Calculated properties

spinel CdCr2S4 (Fd-3m), +2.25% biaxial strain in the (001) plane by r2SCAN => lowest zone-center optical phonon frequency (negative if imaginary) 88.81 cm^-1
AlGaIn₂S₆ (P6̄m2, #187) by PBEsol => lowest zone-center optical phonon frequency (negative if imaginary) -120.4 cm^-1
copper aluminum diselenide (R3̄m, #166) by PBE+D3(BJ) => lowest zone-center optical phonon frequency (negative if imaginary) 69.49 cm^-1, ⟨ε_∞⟩ 7.838, mean long-wavelength refractive index 2.800; vs observed: CuAlSe2 (chalcopyrite, I-42d): electronic permittivity 6.3 (from refractive index squared), refractive index 2.6
Ba2NbTiO6 (P4/mmm), +2.25% shear strain between [100] and [001] by PET-OMat-S (machine-learned potential) => lowest zone-center optical phonon frequency (negative if imaginary) -64.54 cm^-1